Within PBE, GaAl2P3 [Cc] is found to have a shortest distance between two atoms of 2.382 Å.
Within WC, CoCuGe2 [Pmn21] is found to have a density of states within about 0.2 eV of the Fermi level of 0.396 states/eV per atom.
Within HSE06@PBE, a sheet of Ge2CO2 [I-4m2] (2 layers) is found to have an ionization potential of 8.47 eV.
Within PBEsol, the (11-20) facet of titanium niobium nitride (TiNbN2) [P-6m2] (5.8 Å thick film) is found to have a surface energy of 2.89 J/m².